Computed values

TaNbSe (P4/nmm) by r²SCAN+SOC (remark: doubtful: it includes the strain energy of another functional's geometry) → alloy formation enthalpy from the P4/nmm parent compounds Ta2Se and Nb2Se -37.63 meV atom⁻¹